Computed values

| Compound | Space group | Method | Calculated E$_{gap}$ [eV] |
|---|---|---|---|
| AuCsS | Cmcm | N12 | 1.99 |